amorphous In-Zn oxide (In:Zn = 1:5), H atom (neighbours Zn at 1.60 Å (which has 2 O), In at 1.92 Å (4 O); nearest O at 2.43 and 2.47 Å) at an O vacancy holding two H (charge 0; as two H on metals; the missing O was bonded to 2 In and 2 Zn; nearest metals Zn at 1.9 Å, In at 2.2 Å, In at 2.5 Å, Zn at 2.7 Å and Zn at 3.6 Å) by HSE06 on r²SCAN geometries (remark: such values missed their lab check, which had only other elements; a learned potential made the glass) => quadrupole coupling C_Q of ²H 0.063 MHz, field-gradient asymmetry η 0.47
2×2-reconstructed InN(0001) surface with N adatoms and H coverage, reaction AlCl3(g) + H* → AlCl2* + HCl(g) (exchange with a surface group; the molecule's Cl atom bonds to the surface group's H atom, and the rest of the molecule stays on the surface) at a surface N adatom, 1.30 nm² slab cell by rev-vdW-DF2//r²SCAN+rVV10 (remark: not checked against measurements) => adsorption energy before reaction (negative if bound) -2.84 eV, reaction energy (from the separated reactants to the separated products) 0.27 eV, reaction energy (from the separated reactants to the adsorbed products, before desorption) -0.10 eV, desorption energy of the gaseous product 0.37 eV